Computed values

## SnS-type Janus monolayer SnSiS2 having Si–S atoms on the top face and Sn–S atoms on the bottom face, geometry optimization started from a polar phase
HSE06 on r2SCAN+rVV10 geometries results
remark: not checked against measurements; another form is lower than the polar one
2D electric polarization in the plane of the sheet: 535 pC/m
electric potential of the vacuum above relative to the vacuum below: -1.165 V
cation effective charge over the full polar displacement: 3.9 e